Calculated properties

| formula | symmetry | theory | product of resistivity and electron mean free path along the least favourable axis [×10⁻¹⁶ Ω m²] |
|---|---|---|---|
| ordered HfTa₀.₅Nb₂.₅ | I4/mmm | r2SCAN | 10.3 |
| Mg₃RhPd₂ | P4/mmm | r2SCAN | 16.9 |
| La₂Pd₄AuZn₃ | P4̄m2 | r2SCAN | 16.5 |
| Ca₃Rh₄P₄ | Immm | r2SCAN | 41.1 |